We ran PBEsol on Ag2SrSnCl6 in R3 and found that its minimum optical phonon frequency ω_min at the Γ point (imaginary modes negative) is 43.44 1/cm, its average high-frequency dielectric constant is 4.082, its static refractive index n(0) averaged over directions is 2.021 and its double refraction (ne − no) is -0.038. We ran r2SCAN on NbCoGa2 in P4/mmm (on the lattice of VCoGa2) and found that its N(E) within ~0.2 eV of EF is 0.372 states/eV per atom, its Fermi velocity averaged over the Fermi surface is 5.124 10⁵ m/s, its spin polarization near EF is 14.10 % and its largest single-site spin moment (m_max) is 0.618 μ_B. When MgCdSi2Sb2P2 in C2 is calculated with PBEsol+D3(BJ), the direction-averaged hole mass mh (harmonic mean) is 0.208 m₀ and the mixing enthalpy with respect to I-4 MgCdSi2P4 and I-4 MgCdSi2Sb4 is 42.16 meV atom⁻¹. We ran mBEEF on Ca2SbPtN2 in Pmmm and found that its N(E) within ~0.2 eV of EF is 0.366 states/eV per atom.